Nb3TeBr3Cl4 in P3m1, #156 by r2SCAN+rVV10 => volume 26 Å³ per atom